Simulation summary

Compound  Symmetry  System  Functional  Remark  Substitutional energy [eV]
ZrCu2Ga  Fm-3m  Si substituting for Ga, 1 in 8  LDA  doubtful: it includes the strain energy of another functional's geometry  0.36
Ba2Sr3InGa5  P-6m2  Zn substituting for Ga (3-fold site), 1 in 20  PET-OMAD-S (machine-learned potential)  -  0.52
orthorhombic CuGeO$_{3}$  -  As$_{Ge}$ defect, sublattice concentration 1/8  rVV10  not the ground state  1.72
Ag$_{2}$Al  No. 10  Hg$_{Ag}$ defect (next to 10 Ag and 2 Al), sublattice concentration 1/16  r2SCAN  -  0.41
epsilon-Ti2N  P42/mnm  Nb substituting for Ti, 1 in 16  r2SCAN+SOC  -  0.69
2H-WS$_{2}$  -  Ba$_{W}$ defect, sublattice concentration 1/8  PBEsol  doubtful: it includes the strain energy of another functional's geometry  6.37
Ag$_{2}$HPS$_{4}$  No. 1  Ge$_{P}$ defect, sublattice concentration 1/4  PBEsol  -  0.44
D03 Fe$_{3}$Ga  -  Pb$_{Ga}$ defect, sublattice concentration 1/8  LDA  doubtful: it includes the strain energy of another functional's geometry  2.43
TaNbVC$_{2}$  No. 160  B$_{C}$ defect (next to 3 Ta and 3 V), sublattice concentration 1/14  r2SCAN+SOC  doubtful: it includes the strain energy of another functional's geometry  0.12
Mn2Sb2O7  Fd-3m  N substituting for O (4-fold site), 1 in 28  r2SCAN+rVV10  not the ground state; doubtful: it includes the strain energy of another functional's geometry  4.31
Ca$_{2}$AgAl$_{7}$  No. 99  Li$_{Ag}$ defect, sublattice concentration 1/4  HSE06  -  0.53
Ag$_{4}$CdGe$_{2}$S$_{7}$  No. 9  Zn$_{Ge}$ defect (site 2 of 2), sublattice concentration 1/4  HSE06  -  1.61